DFT results

Compound	System	Method	Remark	¹¹⁵In NMR quadrupolar coupling parameter C_Q [MHz]	Quadrupole asymmetry parameter η
amorphous oxide of In and Ga in the atomic ratio 2:1	In atom (bonded to 5 O at 2.04 to 2.24 Å), sample 3, generated by quenching, no defect introduced	r²SCAN	such values missed their lab check, which had only other elements; a learned potential made the glass	-163	0.49
amorphous oxide of In and Zn in the atomic ratio 5:1	In atom (bonded to 6 O at 2.07 to 2.42 Å), sample 3, generated by quenching, no defect introduced	r²SCAN	such values missed their lab check, which had only other elements; a learned potential made the glass	144	0.88